Calculated properties

LAK on r2SCAN geometries run on amorphous InGaZnO4 generated with a cooling rate of 270 K/ps, Ga atom (bonded to 4 O at 1.77 to 1.89 Å), defect-free, quenched sample 3 (remark: such values missed their lab check; a learned potential made the glass) finished: ⁷¹Ga QCC (C_Q) = -23.6 MHz